Computed values

dipotassium ditelluride (P63/mmc) by HSE06 -> calculated min. direct gap 1.503 eV